{"compound": "SrHfO3", "space_group": "Pnma", "method": "GGA-PBEsol", "V/N [Å^3/atom]": 13}
{"compound": "ordered Ge0.5Si0.5O2", "space_group": "No. 20", "system": "+1% (010) biaxial strain", "method": "HSE06+D3(BJ)", "computed bandgap energy [eV]": 6.3}